Calculated properties

Formula & Space group & System & Method & Result \\
\hline
Ni$_{3}$PdGe$_{2}$Si$_{2}$ & Pm, no. 6 & - & PET-OMat-S (machine-learned potential) & frequency of the lowest Γ-point optical mode (negative values denote imaginary frequencies) 109.3 1/cm \\
BN & Fmm2 & +2.4% uniaxial strain along [100] & rev-vdW-DF2 & frequency of the lowest Γ-point optical mode (negative values denote imaginary frequencies) 746.9 1/cm \\
ordered Ge$_{0.875}$Sn$_{0.125}$ & P3m1, no. 156 & -1.5% (0001) biaxial strain & GFN1-xTB (tight binding) & frequency of the lowest Γ-point optical mode (negative values denote imaginary frequencies) 29.35 1/cm \\
bismuth titanium oxide (BiTiO$_{3}$) & R3m, no. 160 & - & MACE-MPA-0 (machine-learned potential) & frequency of the lowest Γ-point optical mode (negative values denote imaginary frequencies) 98.11 1/cm \\
alpha-Pt$_{2}$Si & - & -0.5% (001) biaxial strain & DFT-PBE & frequency of the lowest Γ-point optical mode (negative values denote imaginary frequencies) 130.0 1/cm \\
layered NbLiO$_{2}$ & - & +0.5% (0001) biaxial strain & MACE-MPA-0 (machine-learned potential) & frequency of the lowest Γ-point optical mode (negative values denote imaginary frequencies) 62.21 1/cm \\
orthorhombic GeS & Pnma, no. 62 & (100)-plane biaxial strain: +3.6%, cell clamped out of plane & rev-vdW-DF2 & frequency of the lowest Γ-point optical mode (negative values denote imaginary frequencies) 43.76 1/cm \\
BeCd$_{3}$Se$_{2}$Te$_{2}$ & P3m1, no. 156 & - & SevenNet-l3i5+D3(BJ) (machine-learned potential) & frequency of the lowest Γ-point optical mode (negative values denote imaginary frequencies) 23.58 1/cm \\
tin oxide (SnO) & - & two-dimensional (2D) nanosheet, under an in-plane biaxial strain of -1% & DFT (LDA) & frequency of the lowest Γ-point optical mode (negative values denote imaginary frequencies) 94.19 1/cm \\
magnesium cadmium zinc oxide (MgCdZnO$_{3}$) & P3m1, no. 156 & +0.75% uniaxial deformation along [1$\bar{1}$00] & CHGNet 0.3.0 (machine-learned potential) & frequency of the lowest Γ-point optical mode (negative values denote imaginary frequencies) 70.60 1/cm \\
rubidium potassium niobium oxide (Rb$_{2}$KNbO$_{8}$) & I$\bar{4}$2m, no. 121 & - & MACE-MPA-0 (machine-learned potential) & frequency of the lowest Γ-point optical mode (negative values denote imaginary frequencies) 46.80 1/cm \\
tetragonal RuSnSr$_2$O$_6$ & P4/mmm, No. 123 & - & SevenNet-l3i5 (machine-learned potential) & frequency of the lowest Γ-point optical mode (negative values denote imaginary frequencies) -168.0 1/cm \\
zirconium tantalum silicide (ZrTaSi$_{2}$) & Pm, no. 6 & - & MACE-MPA-0 (machine-learned potential) & frequency of the lowest Γ-point optical mode (negative values denote imaginary frequencies) 69.25 1/cm \\
Ti$_{2}$CO$_{6}$ & C222, no. 21 & - & DFT-PBE & frequency of the lowest Γ-point optical mode (negative values denote imaginary frequencies) -64.02 1/cm; relative permittivity ε$_{r}$ (electronic contribution, averaged over directions) 3.763 \\
tin silicide (SnSi$_{5}$) & Imm2, no. 44 & - & GFN1-xTB (tight binding) & frequency of the lowest Γ-point optical mode (negative values denote imaginary frequencies) 74.25 1/cm \\
ordered Ga$_{0.5}$Al$_{0.5}$P & P3m1, no. 156 & - & DFT-PBE & frequency of the lowest Γ-point optical mode (negative values denote imaginary frequencies) 90.06 1/cm; relative permittivity ε$_{r}$ (electronic contribution, averaged over directions) 9.303; directionally averaged long-wavelength refractive index 3.050 \\